r²SCAN+rVV10 gives CaZnSb2 in I4/mmm an interband ε2 (3 eV) of 31 and an interband ε2 (5 eV) of 9.7.
DFT (r2SCAN) gives MgAu7 in I4/mmm an interband ε2 (3 eV) of 9.1 and an interband ε2 (5 eV) of 4.4.
DFT (r2SCAN) gives BaCu12Si6 in R-3m an interband ε2 (3 eV) of 13 and an interband ε2 (5 eV) of 6.2.
DFT (r2SCAN) gives Ca2AgAu3Ga4 in P-4m2 an interband ε2 (0.5 eV) of 118, an interband ε2 (0.75 eV) of 56, an interband ε2 (1 eV) of 30, an interband ε2 (1.25 eV) of 22, an interband ε2 (1.5 eV) of 17 and an interband ε2 (2 eV) of 18.
DFT (r2SCAN) gives Y3MgRhIr2Zn2 in Amm2 an interband ε2 (0.5 eV) of 47, an interband ε2 (0.75 eV) of 40, an interband ε2 (1 eV) of 37, an interband ε2 (1.25 eV) of 40, an interband ε2 (1.5 eV) of 33 and an interband ε2 (2 eV) of 20.
r²SCAN+rVV10 gives BaSr2Zn2Ge2 in R-3m an interband ε2 (0.5 eV) of 20, an interband ε2 (0.75 eV) of 13, an interband ε2 (1 eV) of 12, an interband ε2 (1.25 eV) of 13, an interband ε2 (1.5 eV) of 16 and an interband ε2 (2 eV) of 16.
r²SCAN+rVV10 gives SrCaY2Te4 in P2/m an interband ε2 (3 eV) of 2.8 and an interband ε2 (5 eV) of 8.6.
DFT (r2SCAN) predicts that Ba4Si23 in Pm-3n has an interband ε2 (0.5 eV) of 69, an interband ε2 (0.75 eV) of 30, an interband ε2 (1 eV) of 26, an interband ε2 (1.25 eV) of 14, an interband ε2 (1.5 eV) of 8.2 and an interband ε2 (2 eV) of 5.4.
DFT (r2SCAN) gives Mg2HfZr3N6 in C2/m an interband ε2 (0.5 eV) of 7.2, an interband ε2 (0.75 eV) of 1.7, an interband ε2 (1 eV) of 1.6, an interband ε2 (1.25 eV) of 1.8, an interband ε2 (1.5 eV) of 1.4 and an interband ε2 (2 eV) of 0.82.
DFT (r2SCAN) predicts that Cu2AlS3 in Cc has an interband ε2 (3 eV) of 0.00 and an interband ε2 (5 eV) of 7.1.
DFT (r2SCAN) gives V4GaAl in P4/mmm an interband ε2 (3 eV) of 23 and an interband ε2 (5 eV) of 8.6.
DFT (r2SCAN) predicts that HoNiGe in Pnma has an interband ε2 (3 eV) of 12 and an interband ε2 (5 eV) of 9.2.